First-principles data

Crystal  Case  Method  W off-centering distance d_off [angstrom]
4H-silicon carbide  tungsten substituting for carbon (W_C), 4H polytype, off-site W_C(h) resembling W_i next to V_C, charge state +3, 1 unpaired electron  r2SCAN  1.59